Calculations on a surface O atom (bonded to Si, and to Si of the adsorbate; 0.3 Å below the adsorbate-free surface's top heavy atom) beside the adsorbed product of the step O-SiMe2Cl* + O3 → O-SiMeCl(OOOMe)* (earlier: SiMe2Cl2 binds at O-H and loses Cl as HCl) on α-cristobalite SiO2(101) with 4.9 Q³ silanols/nm² (adsorption density 0.61 nm⁻²) with r2SCAN ΔSCF on r2SCAN+rVV10 geometries (remark: its lab check passed, but had no case like this; the product may have lower forms) yield a core-level O 1s binding energy (from the vacuum level of the adsorbate-free surface, calibrated to one measured line) of 537.99 eV, a core-level O 1s binding-energy shift (relative to the substrate's own line) of 0.02 eV, an initial-state part of the O 1s shift (relative to the substrate's own line) of 0.11 eV and a final-state (screening) part of the O 1s shift (relative to the substrate's own line) of -0.09 eV.
With r2SCAN ΔSCF on r2SCAN+rVV10 geometries, we obtain for a surface O atom (bonded to 2 Hf, and to Si of the adsorbate; 0.1 Å above the adsorbate-free surface's top heavy atom) beside reacted SiH3Cl (split into SiH3 (on O) and Cl (on Hf)) on bare monoclinic HfO2(-111) (coverage 0.76 per nm²) (remark: its lab check passed, but had no case like this; other products may be lower) a core-level O 1s binding energy (from the vacuum level of the adsorbate-free surface, calibrated to one measured line) of 536.51 eV, a core-level O 1s binding-energy shift (relative to the substrate's own line) of 1.02 eV, an initial-state part of the O 1s shift (relative to the substrate's own line) of 0.27 eV and a final-state (screening) part of the O 1s shift (relative to the substrate's own line) of 0.75 eV.